DFT results

When AgIn4 (I4/mmm, No. 139) is calculated with r2SCAN, the formation energy is 0.01 eV/atom. When InAl4As3Sb2 (Cm, No. 8) is calculated with r2SCAN, the formation energy is -0.43 eV/atom. When MgZn5SSe5 (Pm, No. 6) is calculated with PBEsol, the formation energy is -0.77 eV/atom. When Mg4In4Ga (Cm) is calculated with MACE-MPA-0 (machine-learned potential), the formation energy is -0.06 eV/atom. When Ir12SnGe3 (P-42m, No. 111) is calculated with r²SCAN-L (remark: doubtful: it includes the strain energy of another functional's geometry), the formation energy is -0.02 eV/atom. We ran MACE-MPA-0 (machine-learned potential) on CaAg2GaS4 (I-42m, No. 121) and found that its formation energy is -0.75 eV/atom. We ran r2SCAN on MgCuP (P63mc, No. 186) and found that its formation energy is -0.46 eV/atom. We ran HSE06 on MgGaAs (C2, No. 5) (remark: doubtful: it includes the strain energy of another functional's geometry) and found that its formation energy is -0.41 eV/atom. We ran PET-MAD-S 1.6 (machine-learned potential) on Rh6SnPb (Cmmm, No. 65) and found that its formation energy is -0.13 eV/atom. We ran MACE-MPA-0+D3(BJ) (machine-learned potential) on Li4TeSeO8 (P2221, No. 17) and found that its formation energy is -1.65 eV/atom. When Ta2Cr2MoFe (C2/m, No. 12) is calculated with LDA (remark: doubtful: it includes the strain energy of another functional's geometry), the formation energy is -0.06 eV/atom. When Pd3CuZn (Cmcm) is calculated with PBEsol, the formation energy is -0.32 eV/atom.